With DFT-HSE06, we obtain for Ga_As near the Al2O3/cation-terminated In0.5Ga0.5As(001) interface (distance into In0.5Ga0.5As from interface 1 of 2.6 Å, interface 1 being the upper (001) face of In0.5Ga0.5As with cation termination, against Al2O3, neighbours 2 Ga + 2 In) (remark: one site in one model; its depth differs with its charge) a total spin moment in charge state +2 of 0.00 Bohr magnetons, a minimum bond length at the Ga atom (Ga–O bond), charge state +2 of 1.919 Å and an IAO charge of the Ga atom, charge state +2 of 0.51 e. With ωB97M(2) with measured sublimation enthalpies and rev-vdW-DF2's formation energy of the solid, we obtain for the overall reaction RhCl(CO)2 (g) + 2Al(CH3)3 (g) → RhAl (s) + Al(CH3)2Cl (g) + 2CO (g) + 4CH3 (g) (remark: the same calculation in ωB97M-V missed its lab check) a heat of reaction at 298 K (ΔH) of 3.42 eV. Calculations on the reaction O-Co(C5H5)* + H2 → O-CoH* + CpH (co-reactant's ligand exchange; following O-H* + CoCp2 → O-Co(C5H5)* + CpH; the grafted Co is bonded to one O and one OH of the surface) on hydroxylated α-cristobalite SiO2(101) with 4.9 single silanols per nm² (1.63 nm² surface cell) with HSE06-D3(BJ)//r2SCAN+rVV10 (remark: r2SCAN+rVV10 missed its lab check on barriers; a spin crossing wasn't calculated; the reference surface isn't in its lowest form) yield an activation energy with respect to the adsorbed reactant of 0.88 eV, a reverse barrier from the adsorbed products of 0.30 eV and an overall barrier height, largest energy difference between any state and a later, higher one, counting desorption of 1.03 eV. With r2SCAN+rVV10, we obtain for wurtzite AlN alloyed with Sr and Hf at 4.17% and 4.17% of the cation sites, respectively (no applied stress, one quasirandom Al44Sr2Hf2N48 supercell, lowest-energy route found for polarity inversion of 48 f.u., path unconstrained) a cell volume per cation at the saddle point of 22.12 Å³, a saddle-point c/a ratio of 1.604 and a theoretical band gap (at the transition state) of 3.33 eV. Calculations on a vacancy–scandium defect pair (VO–ScHf) in m-HfO2 (at the O site with 3 Hf neighbors (average distance 2.08 Å), spin moment 1 μB in the 0 charge state and 0 μB in the -1 charge state, with the -1 charge state in a metastable structure) with DFT-r2SCAN (remark: the host also self-traps holes; such barriers missed their lab check, and real ones can be far lower) yield a ΔEb for hole capture, q = -1 (classical, from potential energy curves along the configuration coordinate) of 2.28 eV and a hole capture barrier from Marcus theory (initial charge state -1) of 2.44 eV. With r2SCAN with a full core hole, we obtain for an O atom (neighbours Ga at 1.81 Å (which has 4 O), In at 2.07 Å (6 O), In at 2.14 Å (6 O)) in non-crystalline In–Ga–Zn oxide with [In]:[Ga]:[Zn] = 3:1:2 (defect-free quenched configuration #6, spectral broadening 1 eV, measured ZnO peak used as the energy calibration standard) (remark: such values missed their lab check; a learned potential made the glass) a rising-edge energy at 0.25 Mb in the O K-edge absorption spectrum of 532.05 eV, an O K-edge XAS centroid (528–548 eV) of 538.67 eV, a X-ray absorption peak energy Ep (O K edge, 1st of 3 peaks) of 534.0 eV, an O K-edge photoabsorption peak location (no. 2 of 3) of 535.8 eV and an O K-edge absorption peak energy (3rd of 3 peaks) of 540.1 eV. Calculations on Ga on Zr's site next to Si on Zr's site in monoclinic ZrO2 (space group P21/c) (charge 0, spin 1/2, about C1 symmetry, nucleus: O with 1 O at 2.13 Å and 3 Zr at 2.16 to 2.22 Å, with the most spin) with r2SCAN on HSE06 geometries (remark: a lower, rearranged state exists; in a test radical the isotropic part was over 25% off the all-electron value) yield a ¹⁷O isotropic hyperfine coupling constant of -108 MHz and a ¹⁷O dipolar hyperfine coupling T (A∥ = a_iso + 2T) of -87.0 MHz. With r2SCAN ΔSCF on r2SCAN+rVV10 geometries, we obtain for a C atom (in C4F6; bonded to 2 F and C, and to Si of the surface) of reacted hexafluorobutadiene (inserted into a surface Ge-Si bond) on (100) surface of Si0.5Ge0.5 with each dimer capped by OH at silicon and H at germanium, the groups alternating sides along the row (coverage 0.82 × 10¹⁴ cm⁻²) (remark: not checked against measurements; one random arrangement of the alloy; other products may be lower) a C 1s binding energy minus that of C bonded to 2 F and C in gaseous C4F6 of -2.99 eV, an initial-state contribution to the C 1s core-level shift relative to C bonded to 2 F and C in gas-phase C4F6 of -0.99 eV and a C 1s BE shift due to final-state effects (ref. C bound to 2 F and C in C4F6 vapour) of -2.00 eV. With optB88-vdW//rev-vdW-DF2, we obtain for c-[C(CHCH2)CHCHCHCH]* + O* → c-[C(CHCH)CHCHCHCH]* + OH* on Rh(100) (remark: not checked against measurements) a reaction energy for separately adsorbed reactants and products of 0.03 eV. With TASK on r2SCAN geometries, we obtain for AlAs (F-43m) with Sn on 3.12% of the Al sites (6.8×10²⁰ cm⁻³) (periodic array of neutral dopants, at the undoped r2SCAN lattice, no spin-orbit coupling) (remark: not checked against measurements; dopant states pin the Fermi level, so the carrier count is an estimate) a mean energy of the majority-spin Sn s level in the conduction band (above the valence band edge) of 2.45 eV, a bottom of the majority-spin Sn s level in the conduction band (above the valence band edge) of 2.23 eV, a top of the majority-spin Sn s level in the conduction band (above the valence band edge) of 2.52 eV, a filling of the majority-spin Sn s level in the conduction band of 79 % and a share on Sn of the majority-spin Sn s level in the conduction band of 31 %. Calculations on a surface Ni atom (bonded to 9 Ni, and to C and Co of the adsorbate; 0.1 Å above the adsorbate-free surface's top heavy atom) beside the adsorbed product of the step CoCp(CO)2 → Co(C5H5)(CO)* + CO* on Ni(111) (clean surface) (coverage 1.20 × 10¹⁴ cm⁻²) with r2SCAN ΔSCF on r2SCAN+rVV10 geometries (remark: its lab check passed, but had no case like this; the product may have lower forms; about the mean of a spin-split line) yield a ΔEB(Ni 2p3/2) relative to the substrate line of 0.06 eV, a Ni 2p3/2 CLS in the initial-state approximation, relative to the substrate peak of -0.29 eV and a final-state component of the Ni 2p3/2 CLS (referenced to the substrate line) of 0.35 eV. Calculations on gaseous Nb(NtBu) (name: (tert-butylimido)niobium) with G0W0@ωB97X-D3(BJ)//ωB97X-D3(BJ) (remark: not checked against measurements) yield a binding energy of occupied level 1 counted down from the HOMO, degenerate levels counted once of 6.5 eV, a binding energy of occupied level 2 counted down from the HOMO, degenerate levels counted once of 6.6 eV, a binding energy of occupied level 3 counted down from the HOMO, degenerate levels counted once of 9.0 eV, a binding energy of occupied level 4 counted down from the HOMO, degenerate levels counted once of 11.9 eV, a binding energy of occupied level 5 counted down from the HOMO, degenerate levels counted once of 11.9 eV and a binding energy of occupied level 6 counted down from the HOMO, degenerate levels counted once of 12.8 eV. Calculations on diffusion of the interstitial B along the Σ3 (111)[1-10] symmetric tilt grain boundary in CsCl-type RuAl with RPBE (remark: not checked against measurements; some host atoms leave their sites in the lowest form) yield a [1-10] migration barrier of 0.79 eV, a [11-2] migration barrier of 0.79 eV, a migration barrier along the easiest direction, referenced to bulk of -0.50 eV and a migration barrier in the easiest direction minus the bulk's, plus the segregation energy of -0.60 eV. Calculations on a vacancy–silicon defect pair (VO–SiY) in cubic Y2O3 (charge +3, on the Y site with 6 O at 2.25 to 2.33 Å, atom: O with 1 Si at 1.67 Å and 3 Y at 2.37 to 2.94 Å, 1.7 Å from the defect) with HSE06 ΔSCF on r2SCAN geometries (remark: such values missed their lab check) yield an O 1s core-level shift (CLS) referenced to the ideal bulk crystal of 1.81 eV. With DFT-r2SCAN, we obtain for interstitial H near the interface of amorphous Al2O3 on bixbyite In2O3(001) (2.1 Å into the amorphous Al2O3 from interface 1, bonded to 1 O at charge +1, bonded to 1 Al at charge -1) (remark: one site in one model; one charge is only metastable; the same calculation in HSE06 missed its lab check) a +1/-1 transition level above the VBM of bixbyite In2O3 of 3.39 eV. Calculations on a nitrogen–manganese defect pair (N_{i}–Mn_{Ga}) in wurtzite GaN (charge +1, spin 2, about Cs symmetry, nucleus: Ga with 4 N at 1.93 to 1.96 Å, 3.22 Å from the atom with the most spin, mean of 2 alike) with r2SCAN on HSE06 geometries (remark: a state with opposed spins is lower; not HSE06's ground state) yield an e²qQ/h for ⁶⁹Ga of -6.32 MHz and a net unpaired spin inside the atomic Voronoi polyhedron of 0.010 electrons.